Within r2SCAN+rVV10, Ga2ZnGeAs4 (No. 121) is found to have an elastic shear modulus of 46 GPa and a Young's modulus of 114 GPa.

Co12Nd12CsSi12 (No. 65) was studied in r2SCAN+rVV10, where its elastic shear modulus equals 19 GPa and its Young's modulus equals 46 GPa.

SnIn2Cd3Hf2 (No. 47) was studied in r²SCAN, where its elastic shear modulus equals 40 GPa and its Young's modulus equals 105 GPa.

Sn4AlCu3Ir2Hf5 (No. 1) was studied in r²SCAN, where its elastic shear modulus equals 74 GPa and its Young's modulus equals 187 GPa.

Within r²SCAN, TaNiTe2 (Pmna) is found to have an elastic shear modulus of 16 GPa and a Young's modulus of 41 GPa.

Zn20NiSi19P40 (No. 1) was studied in r²SCAN, where its elastic shear modulus equals 52 GPa and its Young's modulus equals 132 GPa.

Within r2SCAN+rVV10, holmium oxychloride (No. 129) is found to have an elastic shear modulus of 44 GPa and a Young's modulus of 114 GPa.

Pb2Ag3Ge3P6 (No. 217) was studied in r²SCAN, where its elastic shear modulus equals 34 GPa and its Young's modulus equals 87 GPa.

Nb2Be7Li2O11 (No. 160) was studied in r²SCAN, where its elastic shear modulus equals 141 GPa and its Young's modulus equals 342 GPa.

Within r²SCAN, Zr9Mo4O3 (P63/mmc) is found to have an elastic shear modulus of 72 GPa and a Young's modulus of 190 GPa.

Ti3Li2N4 (No. 166) was studied in r²SCAN, where its elastic shear modulus equals 150 GPa and its Young's modulus equals 352 GPa.

Within r²SCAN, InAgGeSe2S2 (No. 5) is found to have an elastic shear modulus of 14 GPa and a Young's modulus of 36 GPa.